formula, space group, method, formation energy [eV per atom]
In2S2Br, C2/m, optB86b-vdW, -0.6
La1 Li1 S4 Si1, Ama2, r²SCAN+rVV10, -1.6
Ba1 La4 O15 Ti4, P-3c1, r²SCAN, -3.6
Ge3 Hg3 O17 Si5, P1, r²SCAN, -2.2
AcCu2Ag3, P6/mmm, r²SCAN, -0.1
As1 Ru1 Te1, P21/c, r²SCAN, -0.3
Ba3Si2S, Cmmm, r²SCAN, -1.1
Be1 Li2 Si1 Te4, I-4, r²SCAN, -0.6
La1 Th2, P-3m1, r²SCAN, 0.0
H1 Na1 Pd1, P4/mmm, r²SCAN, -0.2
Li2ZnF4, C2/m, r²SCAN, -2.9
Sr1 Zn4, I4/mmm, r²SCAN, -0.2